Simulation summary

methyl-functionalized amorphous SiO$_{2}$ (model of SiOCH) with 2.8 Si-CH$_{3}$/nm² and 1.4 OH/nm², reaction O-H* + Ru(cymene)(chd) → O-Ru(chd)(cymene·H)* (Ru(cymene)(chd) = (1,3-cyclohexadiene)(p-cymene)ruthenium) at a full inhibitor layer of bis(dimethylamino)dimethylsilane (bound by SiMe2(NMe2)2 + H* → SiC4H12N* + C2H7N; 0.7 per nm²), 1.45 nm² supercell by HSE06-D3(BJ)//r2SCAN+rVV10 (remark: not checked against measurements; an unconfirmed saddle; one patch of a glass that a learned potential made; the slab may have a lower form) -> ΔE$_{TS}$ (vs. separated reactants) 1.09 eV, activation barrier relative to the adsorbed state 2.03 eV, inhibitor-induced shift in transition-state energy (inhibited minus uninhibited surface, each at its best site) 0.25 eV
InGaZnO$_{4}$ in the amorphous phase, O atom (bonded to 1 In, 1 Ga and 2 Zn; 2.94 Å from the defect) at an O vacancy (charge 0; the missing O was bonded to 1 In and 3 Zn; nearest metals Zn at 1.6 Å, Zn at 1.8 Å, In at 1.9 Å, Zn at 2.5 Å and Ga at 3.3 Å) by LAK on r2SCAN geometries (remark: such values missed their lab check; a learned potential made the glass) -> C_Q(¹⁷O) 2.98 MHz